Computed values

## RbScS2 [R-3m], holes in the valence band
HSE06 + spin-orbit coupling results
thermoelectric power (TEP) at 300 K with doping of 1e+18 per cubic centimetre: 516 μV/K
thermoelectric power (TEP) at 300 K with doping of 1e+19 per cubic centimetre: 324 μV/K
thermoelectric power (TEP) at 300 K with doping of 1e+20 per cubic centimetre: 165 μV/K
thermoelectric power (TEP) at 300 K with doping of 1e+21 per cubic centimetre: 41 μV/K